PBEsol predicts that a neutral Co vacancy defect (Vac_Co) in CoO4SnZn in Imma (28-atom cell) has a mean density of states in a window of roughly ±0.4 eV centred on EF of 0.183 states/eV per atom, a spin polarisation near the Fermi level of -61.42 %, a total spin moment ms of the cell of 3.006 μB and a maximum local spin moment of 2.494 μB. r²SCAN gives a vanadium atom occupying a Ti lattice site in TiW2 in Fd-3m (1 in 8) a cell length a of 7.436 Å, a mean distance between the dopant and its 16 nearest neighbours of 3.112 Å and a change in average atomic volume of -0.497 %. PBEsol predicts that Ni4Si12TiZr in C2/m has a mean density of states in a window of roughly ±0.4 eV centred on EF of 0.429 states/eV per atom and an energy relative to the composition-weighted average of TiNi2Si6 and ZrNi2Si6 in their Immm forms of 8.460 meV per atom. rev-vdW-DF2 gives AlGaIn2Se3Te in Pm a bulk modulus of 25 GPa.